Computed values

Calculations on the tetragonal Ni6Ca2P5(107) surface (I4/mmm) (no spin) with DFT-r2SCAN yield an electron work function of 3.91 eV.
With DFT-r2SCAN, we obtain for the A15 PtNb3(321) surface an electron work function of 3.93 eV.
Calculations on the (031) surface of Y3Ag (Pnma) with DFT-r2SCAN yield an electron work function of 3.44 eV.
Calculations on the hexagonal Cu2Nb(21-30) surface (P6/mmm) with DFT-r2SCAN yield an electron work function of 4.96 eV.
Calculations on the monoclinic Th2C2Sb(101) surface (C2/c) with DFT-r2SCAN yield an electron work function of 3.25 eV.
With DFT-r2SCAN, we obtain for the trigonal GaCu2Sc3(10-18) surface (P-3m1) an electron work function of 3.50 eV.
With DFT-r2SCAN, we obtain for the (010) surface of Ca2Cu2Si (C2/c) an electron work function of 3.17 eV.
Calculations on the orthorhombic PtSi(210) surface with DFT-r2SCAN yield an electron work function of 5.23 eV. As measured, PtSi (Pnma) has a work function of 4.97 eV.
Calculations on the tetragonal AuMn(112) surface (P4/mmm) with DFT-r2SCAN yield an electron work function of 4.14 eV.
Calculations on the monoclinic Fe3Mn2(010) surface (C2/c) with DFT-r2SCAN yield an electron work function of 4.05 eV.
Calculations on the (101) surface of MoNi4As2 (P42/mnm) (no spin) with DFT-r2SCAN yield an electron work function of 4.66 eV.
With DFT-r2SCAN, we obtain for the tetragonal Bi2Th3N2(105) surface (I4/mmm) an electron work function of 3.68 eV.
With DFT-r2SCAN, we obtain for the orthorhombic PtCoTi(010) surface (Cmcm) an electron work function of 4.68 eV.
Calculations on the trigonal Rh3Zr2Hf(10-10) surface (P-3m1) with DFT-PBEsol yield an electron work function of 3.68 eV.
Calculations on the orthorhombic Cu2PbSe2S(110) surface (Cmc21) with DFT-r2SCAN yield an electron work function of 5.07 eV.
With DFT-r2SCAN, we obtain for the orthorhombic NiCoY(101) surface (Imma) an electron work function of 2.90 eV.
Calculations on the (10-11) surface of hexagonal Mg2Ni (P6222) (no spin) with DFT-r2SCAN yield an electron work function of 3.66 eV.
Calculations on the (111) surface of VCo (Pm-3m) with DFT-r2SCAN yield an electron work function of 3.62 eV.
With DFT-r2SCAN, we obtain for the (102) surface of FeB-type MnB (Pnma) an electron work function of 4.60 eV.
Calculations on the tetragonal AgCu8(301) surface (I4/mmm) with DFT-r2SCAN yield an electron work function of 4.80 eV.
With DFT-r2SCAN, we obtain for the orthorhombic Pt5Mn(131) surface (Cmmm) an electron work function of 5.34 eV.
Calculations on the tetragonal NiFe4(431) surface (I4/m) with DFT-r2SCAN yield an electron work function of 4.16 eV.
With DFT-r2SCAN, we obtain for the rhombohedral Ir2Si3(01-12) surface (R-3c) an electron work function of 4.50 eV.
Calculations on the tetragonal Co4SrB4(130) surface (P42/n) with DFT-r2SCAN yield an electron work function of 3.90 eV.
With DFT-r2SCAN, we obtain for the orthorhombic Cu2RbS3(150) surface (Cmcm) an electron work function of 4.01 eV.
Calculations on the hexagonal BiCuCa(10-13) surface (P63/mmc) with DFT-r2SCAN yield an electron work function of 3.06 eV.
With DFT-r2SCAN, we obtain for the (20-1) surface of Fe8Co2Cu (C2/m) an electron work function of 4.46 eV.
With DFT-r2SCAN, we obtain for the monoclinic IrScO4(110) surface (P2/c) an electron work function of 6.24 eV.
Calculations on the triclinic Al11Mn4(10-1) surface (P-1) with DFT-r2SCAN yield an electron work function of 4.25 eV.
Calculations on the tetragonal Pt8Ti(211) surface (I4/mmm) with DFT-r2SCAN yield an electron work function of 5.01 eV.
Calculations on the (101) surface of CsCu4S3 (P4/mmm) with DFT-r2SCAN yield an electron work function of 3.66 eV.
With DFT-r2SCAN, we obtain for the (001) surface of CoGaSn (Pnma) an electron work function of 4.34 eV.